Simulation summary

Within HSE06, a neutral missing Al atom (next to 9 Al, 1 Ni and 1 Ru) in RuNiAl<sub>12</sub> (Amm2, No. 38) (28-atom cell, chemical potentials of the pure elements) (remark: doubtful: it includes the strain energy of another functional's geometry) is found to have a ΔE<sub>f</sub> of -0.31 eV.
Within r2SCAN, a neutral missing W atom (site 1 of 7) in Ta<sub>4</sub>NbW<sub>11</sub> (P-4m2, No. 115) (32-atom cell, chemical potentials of the pure elements) is found to have a ΔE<sub>f</sub> of 4.44 eV.
Neutral Cu at an interstitial site in Pb<sub>6</sub>SnS<sub>7</sub> (Immm, No. 71) (28-atom cell, chemical potentials of the pure elements) was studied in MACE-MPA-0 (machine-learned potential), where its ΔE<sub>f</sub> equals 0.75 eV.
Within r2SCAN, a neutral Hf interstitial in Hf<sub>3</sub>CrAl<sub>3</sub>Ge<sub>2</sub> (P31m, No. 157) (27-atom cell, chemical potentials of the pure elements) is found to have a ΔE<sub>f</sub> of 4.26 eV.
Within HSE06, a neutral missing N atom in Ti<sub>5</sub>Al<sub>2</sub>CN<sub>2</sub> (R-3m, No. 166) (40-atom cell, chemical potentials of the pure elements) (remark: doubtful: it includes the strain energy of another functional's geometry) is found to have a ΔE<sub>f</sub> of 3.62 eV.
A neutral missing Si atom in ScFe<sub>4</sub>Si<sub>2</sub> (P4<sub>2</sub>/mnm, No. 136) (28-atom cell, chemical potentials of the pure elements) was studied in PBEsol, where its ΔE<sub>f</sub> equals 3.55 eV.
A neutral missing Mg atom (site 1 of 3) in MgCdS<sub>2</sub> (P3m1, No. 156) (48-atom cell, chemical potentials of the pure elements) was studied in HSE06 (remark: doubtful: it includes the strain energy of another functional's geometry), where its ΔE<sub>f</sub> equals 6.35 eV.
A neutral missing Cu atom in Cu<sub>3</sub>PS<sub>4</sub> (P-43m, No. 215) (32-atom cell, chemical potentials of the pure elements) was studied in LDA (remark: doubtful: it includes the strain energy of another functional's geometry), where its ΔE<sub>f</sub> equals 0.55 eV.
A neutral Ta-on-Pd antisite in Ta<sub>2</sub>Nb<sub>5</sub>Pd (I4/mmm, No. 139) (32-atom cell, chemical potentials of the pure elements) was studied in PBEsol, where its ΔE<sub>f</sub> equals 0.58 eV.
Within HSE06, a neutral missing Ca atom in BaCaBiBr (R-3m, No. 166) (32-atom cell, chemical potentials of the pure elements) (remark: doubtful: it includes the strain energy of another functional's geometry) is found to have a ΔE<sub>f</sub> of 3.90 eV.
Within HSE06, a neutral Pb interstitial in MgPb3SnS5 (Cm) (30-atom cell, from the pure elements) is found to have a ΔE<sub>f</sub> of 2.46 eV.
A neutral missing N atom (site 1 of 7) in Y<sub>2</sub>Sc<sub>4</sub>InN<sub>7</sub> (Imm2, No. 44) (28-atom cell, chemical potentials of the pure elements) was studied in r2SCAN, where its ΔE<sub>f</sub> equals 2.76 eV.
Within r2SCAN, a neutral missing Se atom (next to 1 Al, 1 In and 1 Zn) in Zn<sub>3</sub>InAlSe<sub>6</sub> (R3, No. 146) (33-atom cell, chemical potentials of the pure elements) is found to have a ΔE<sub>f</sub> of 2.64 eV.
Within BEEF-vdW, a neutral missing Mg atom (site 3 of 4) in Mg<sub>4</sub>Ni<sub>5</sub>Sn<sub>6</sub> (Cm, No. 8) (45-atom cell, chemical potentials of the pure elements) (remark: doubtful: it includes the strain energy of another functional's geometry) is found to have a ΔE<sub>f</sub> of 1.65 eV.
A neutral Pb-on-Sn antisite in Pb2CdSnSe4 (R-3m) (32-atom cell, from the pure elements) was studied in HSE06, where its ΔE<sub>f</sub> equals -0.41 eV.
A neutral Ag interstitial in NaAgO (Cmme, No. 67) (24-atom cell, chemical potentials of the pure elements) was studied in LDA, where its ΔE<sub>f</sub> equals 2.95 eV.
Within r2SCAN, a neutral Se vacancy (site 8 of 9) in Hf4TaSSe9 (P1) (30-atom cell, from the pure elements) (remark: doubtful: it includes the strain energy of another functional's geometry) is found to have a ΔE<sub>f</sub> of 2.61 eV.
Within LDA, a neutral Fe-on-Au antisite in Hf<sub>5</sub>Fe<sub>2</sub>Au (I4/mcm, No. 140) (32-atom cell, chemical potentials of the pure elements) (remark: doubtful: it includes the strain energy of another functional's geometry) is found to have a ΔE<sub>f</sub> of 1.65 eV.
A neutral missing Zr atom (13-fold site) in Zr<sub>4</sub>AgZn (P4/mmm, No. 123) (24-atom cell, chemical potentials of the pure elements) was studied in BEEF-vdW (remark: doubtful: it includes the strain energy of another functional's geometry), where its ΔE<sub>f</sub> equals 2.16 eV.
Within BLYP, a neutral Pb vacancy in KPbP (P63mc) (24-atom cell, from the pure elements) (remark: doubtful: it includes the strain energy of another functional's geometry) is found to have a ΔE<sub>f</sub> of 2.11 eV.
Within r2SCAN, a neutral missing Hf atom (site 4 of 4) in Hf<sub>4</sub>NbCN<sub>4</sub> (R3m, No. 160) (30-atom cell, chemical potentials of the pure elements) (remark: doubtful) is found to have a ΔE<sub>f</sub> of 1.62 eV.
Within vdW-DF2, a neutral Al-on-Cu antisite in IrCuAl2 (Cmme) (32-atom cell, from the pure elements) is found to have a ΔE<sub>f</sub> of 1.16 eV.
Within HSE06, a neutral missing C atom (next to 2 Hf and 4 Ti) in Ti<sub>3</sub>Hf<sub>2</sub>C<sub>2</sub>N<sub>3</sub> (Imm2, No. 44) (50-atom cell, chemical potentials of the pure elements) (remark: doubtful: it includes the strain energy of another functional's geometry) is found to have a ΔE<sub>f</sub> of 1.36 eV.
Within HSE06, a neutral missing O atom (3-fold site) in Ca<sub>2</sub>MnSbO<sub>6</sub> (C2/m, No. 12) (40-atom cell, chemical potentials of the pure elements) (remark: not the ground state) is found to have a ΔE<sub>f</sub> of 3.42 eV.